First-principles data

formula & case & theory & remark & result \\
\hline
adsorbate-free α-Al2O3(0001) & ordered monolayer of the carboxylic acid C3H6O2 (R-COOH → RCOO* + H*, R = ethyl, H* on a surface anion) & rev-vdW-DF2 & this kind of calculation missed its lab check; at one density or more, a surface atom has sunk, which raises the work function, and another form may be as low & most stable coverage by energy per molecule (among 2.56, 3.41 and 5.11) 3.41 molecules/nm² \\
bare Cu2O(111) & ordered monolayer of the phosphonic acid C12H24F3O3P (R-PO(OH)2 → RPO3H* + H*, R = 12,12,12-trifluorododecyl, H* on a surface anion) & r²SCAN+rVV10 on rev-vdW-DF2 geometries & this kind of calculation missed its lab check; a non-stoichiometric surface may be more stable; at one density or more, includes a rearrangement of the surface; at one density or more, a proton has passed between the heads, so the equation gives their average form & surface coverage giving the lowest energy per molecule, out of 2.15 and 3.23 2.15 molecules/nm² \\
bare Cu(111) surface & ordered monolayer of the sulfonic acid C10H5F17O3S (R-SO3H → RSO3* + ½ H2, R = 1H,1H,2H,2H-perfluorodecyl) & rev-vdW-DF2 & this kind of calculation missed its lab check & most stable coverage by energy per molecule (among 2.6, 3.04 and 3.64) 3.64 molecules/nm² \\
bare monoclinic HfO2(-111) & ordered monolayer of the carboxylic acid C3H6O2 (R-COOH → RCOO* + H*, R = ethyl, H* on a surface anion) & optB88-vdW on rev-vdW-DF2 geometries & this kind of calculation missed its lab check & surface coverage giving the lowest energy per molecule, out of 2.29 and 4.58 2.29 molecules/nm² \\
bare monoclinic WO3(001) & ordered monolayer of the phosphonic acid C6H7O3P (R-PO(OH)2 → RPO3H* + H*, R = phenyl, H* on a surface anion) & rev-vdW-DF2 & this kind of calculation missed its lab check; at one density or more, protons moved, so the layer isn't quite the equation's product & surface coverage giving the lowest energy per molecule, out of 1.84 and 3.69 1.84 molecules/nm² \\